First-principles data

Formula	Space group	Method	Bulk modulus [GPa]
GaAlAsSb	P3m1	PET-MAD-S 1.6 (machine-learned potential)	59